Simulation summary

According to r2SCAN, Cu6 Ni6 Sr1 (Immm) has a resistivity times mean free path along worst axis of 20.0 ×10⁻¹⁶ Ω m².